Computed values

Compound & Case & Theory & Remark & σ_peak of the O K-edge absorption (single peak) [Mb] \\
\hline
InGaZnO₄ (amorphous, low density, 5.24 g/cm³) & O atom (neighbours Ga at 1.89 Å (which has 4 O), Zn at 1.94 Å (4 O), In at 2.17 Å (5 O), Zn at 2.21 Å (4 O)), defect-free quenched configuration #1, spectral broadening 1 eV, measured ZnO peak used as the energy calibration standard & r2SCAN with half a core hole & not checked against measurements; a learned potential made the glass & 1.69 \\